Computed values

We ran Eliashberg theory (on r²SCAN's linear response, with PBEsol's spin-orbit correction) on ScGe₃Te₆ (No. 149) (spin-orbit: if heavy) and found that its coherence length ξ of the defect-free superconductor from r2SCAN, with any correction for spin-orbit interaction is 124 nm and its λ_ep⟨(ħω)²⟩ in r²SCAN, including any correction for spin–orbit coupling is 107 meV².
We ran r²SCAN+rVV10 on NdAsSe (No. 38) and found that its bulk modulus B is 72 GPa.